Computed values

Li16Cu32GaGe3Si12 (Fmmm, #69) by r2SCAN => formation energy -0.2 eV/atom
Ag2Sn2Ge3P6 (I-42m, #121) by r2SCAN+rVV10 => density 5.09 g/cm³, energy above competing phases 38 meV/atom, cohesive energy 3.62 eV/atom
ScAl9N10 (P3m1) by r2SCAN => shear modulus 124 GPa, Young's modulus 308 GPa
MgAl2SiN4 (Pc, #7) by r2SCAN => density 3.21 g/cm³, energy above competing phases 27 meV/atom, cohesive energy 5.56 eV/atom
TaPO5 (P4/n, #85), temperature: 300 by Boltzmann equation in PET-MAD, on a structure that the potential relaxed and DFT didn't => mean lattice thermal conductivity at 300 K by the Boltzmann equation in a learned potential 7.50 W/(m K), lattice thermal conductivity in its best direction at 300 K by the Boltzmann equation in a learned potential 8.05 W/(m K), lattice thermal conductivity in its worst direction at 300 K by the Boltzmann equation in a learned potential 6.40 W/(m K), ratio of the best direction's lattice thermal conductivity to the worst's at 300 K by the Boltzmann equation in a learned potential 1.26, mean lattice thermal conductivity with one isotope of each element at 300 K by the Boltzmann equation in a learned potential 7.51 W/(m K), mean width of the phonons, as a share of their frequency, at 300 K by the Boltzmann equation in a learned potential 1.70 %
Hf2ZrB4C (R-3m, #166), spin-orbit: if heavy by the bands' velocities (r2SCAN, with PBEsol's spin-orbit correction) => plasma energy in r2SCAN, with any correction for spin-orbit coupling 4.20 eV
Cu2CdTiSe4 (I-42m) by HSE06 => theoretical band gap 1.5 eV
LuScAl2O6 (P2_1/m, #11) by r2SCAN => bulk modulus 225 GPa
Cr2B5 (P-3m1, #164) by r2SCAN => density 4.97 g/cm³, energy above competing phases 40 meV/atom, cohesive energy 5.70 eV/atom, states at Fermi level 0.29 per eV per atom
Fr4Pd (Cmcm) by r2SCAN+rVV10 => magnetic moment 0.0 μB/atom
SrCu4As3 (P4/mmm, #123), (102) surface by r2SCAN => work function 4.2 eV
Al5RhTe3O18 (Cmm2) by r2SCAN => formation energy -2.1 eV/atom